| crystal | symmetry | system | functional | electron affinity (EA) [eV] |
|---|---|---|---|---|
| IrMgO$_6$Sr(11-20) surface | P312, no. 149 | d$_{slab}$ = 10.4 Å | PBEsol | 5.03 |
| Y2LuScO6 | P21/c | (001) surface, 8.6 Å film | r²SCAN | 2.30 |
| Bi$_2$O$_2$Se(100) surface | C2/c, no. 15 | d$_{slab}$ = 4.1 Å | HSE06 | 2.47 |
| AuLa$_2$OP$_2$(110) surface | C2/m, no. 12 | d$_{slab}$ = 8.0 Å | vdW-DF-C09 | 2.49 |